Calculated properties

optB86b-vdW predicts that an antiparallel bilayer of MgBr2 on SnSe2 sliding from AbC AcB to AbC BaC stacking (sites lettered from the bottom, anions in capitals, strained to a common lattice) (remark: not checked against measurements; sensitive to the choice of valence shells) has a layer–layer binding energy per unit area, AbC AcB stacked of 16.99 meV Å⁻², an interlayer sliding energy barrier Eb from AbC AcB stacking order of 13.25 meV per unit cell, an areal energy barrier to sliding, leaving the AbC AcB stacking configuration of 1.044 meV Å⁻², an interlayer sliding energy barrier Eb from AbC BaC stacking order of 11.91 meV per unit cell and a peak interlayer shear stress out of AbC AcB stacking of 231 MPa.